DFT results

Calculations on Ca2LuI6 (P2/m) with r2SCAN+rVV10 yield a computed least direct gap of 0.60 eV.